DFT results

When Cl3LiPb (space group Pm) is calculated with HISS, the theoretical energy gap is 5.0 eV. When CaNb2O6 (space group C2/m) is calculated with GW (G0W0@r2SCAN), the theoretical energy gap is 5.7 eV.